Computed values

Formula, Space group, Method, Elastic shear modulus [GPa], Young's modulus (Y) [GPa]
AlY4Zn3, Pmmm, DFT-r2SCAN, 42, 103
Fe2Zn5, P3m1, DFT-r2SCAN, 54, 138